First-principles data

* Y5As4Te (space group C2/m): r2SCAN+rVV10 ε2^inter(3 eV) 9.8, ε2^inter(5 eV) 9.6
* NiS2 (space group R-3m): r2SCAN+rVV10 ⟨ε2^inter⟩ (800–2500 nm) 16
* InRh4Mg3 (space group R-3m): DFT (r2SCAN) B0 140 GPa
* La6BO6N3 (space group Cmcm): r2SCAN + SOC spin splitting ΔEVB 0.00 meV, spin-splitting parameter α of the valence band 0.00 eV Å, conduction-band spin splitting Δc 0.00 meV, spin-splitting coefficient αCB 0.00 eV Å